Formula & Case & Functional & Remark & Result \\
\hline
gallium zinc oxide (amorphous, 2 Ga per 1 Zn) & O atom (neighbours Ga at 1.99 Å (which has 6 O), Ga at 2.01 Å (4 O), Zn at 2.08 Å (4 O), Ga at 2.17 Å (5 O); 2.62 Å from the defect) at an O vacancy (charge +1; the missing O was bonded to 2 Ga and 1 Zn; nearest metals Ga at 1.7 Å, Ga at 1.8 Å, Zn at 2.1 Å, Zn at 3.1 Å and Ga at 3.3 Å) & LAK on r²SCAN geometries & not checked against measurements; a learned potential made the glass; this form is never the stable one in HSE06 & ¹⁷O Fermi contact term -89.0 MHz; ¹⁷O HFC tensor principal value of least magnitude -71.0 MHz; ¹⁷O hyperfine coupling A$_{yy}$ (intermediate-magnitude principal value) -71.0 MHz; ¹⁷O hyperfine tensor eigenvalue of greatest magnitude -124 MHz \\
Sc–O bond cleavage in ScF$_2$(H$_2$O)-OSc(OH)$_2$(H$_2$O) (a cluster model of Sc$_2$O$_3$) by H$_3$PO$_4$ in aqueous solution & plus 3 explicit H2O, etchant conc. 1 M, route beginning with attachment of the incoming group to the metal & LC-ωPBE-D3(BJ)/SMD//B3LYP-D4 & this method missed its lab check; in ωB97M-V/SMD it lies below a neighboring minimum, so is no barrier from that side; includes the metal's uptake of water; the metal may hold too few waters; forms with a further bridge, which can be much lower, were left out & relative Gibbs energy of TS2 (hydrogen transfer, 25 °C, separated reactants as zero) -121.6 kJ mol⁻¹ \\